First-principles data

r2SCAN run on Bi₂IrO₆ in Pc, #7 finished: density = 10 g/cm³